Compound; System; Theory; Remark; Initial-state O 1s binding-energy shift (relative to its element's mean in the defect-free film) [eV]; Initial-state O 1s binding-energy shift (relative to the same atom without the defect) [eV]
amorphous InZnO_x (In/Zn = 1/2); "O atom (bonded to 2 In and 2 Zn; 3.46 Å from the defect) at interstitial H (charge +1; as a hydroxyl; nearest metals Zn at 2.5 Å, Zn at 2.5 Å, Zn at 2.7 Å, Zn at 2.7 Å and In at 2.8 Å)"; r²SCAN; "not checked against measurements; a learned potential made the glass; without the cell's charged background, about 0.2 eV higher per unit of positive charge; with the core hole its sign may differ"; 0.55; 0.09
amorphous In-Ga oxide (In:Ga = 2:1); "O atom (bonded to 1 In and 2 Ga; 3.37 Å from the defect) at an O vacancy (charge +2; the missing O was bonded to 2 In and 2 Ga; nearest metals In at 2.1 Å, Ga at 2.2 Å, In at 2.2 Å, Ga at 2.5 Å and Ga at 3.7 Å)"; r²SCAN; "not checked against measurements; a learned potential made the glass; without the cell's charged background, about 0.2 eV higher per unit of positive charge; with the core hole its sign may differ"; 0.27; 0.32
amorphous InZnO_x (In/Zn = 1/1); "O atom (bonded to 4 In; 2.40 Å from the defect) at an O vacancy (charge +2; the missing O was bonded to 4 In; nearest metals In at 2.2 Å, In at 2.3 Å, In at 2.4 Å, In at 2.8 Å and Zn at 3.2 Å)"; r²SCAN; "not checked against measurements; a learned potential made the glass; without the cell's charged background, about 0.2 eV higher per unit of positive charge; with the core hole its sign may differ"; 0.69; 0.32
amorphous InZnO_x (In/Zn = 5/1); "O atom (bonded to 4 In; 2.78 Å from the defect) at an O vacancy (charge 0; the missing O was bonded to 3 In; nearest metals In at 1.6 Å, In at 1.9 Å, In at 2.1 Å, In at 3.6 Å and In at 3.6 Å)"; r²SCAN; "not checked against measurements; a learned potential made the glass; with the core hole its sign may differ"; 0.66; 0.12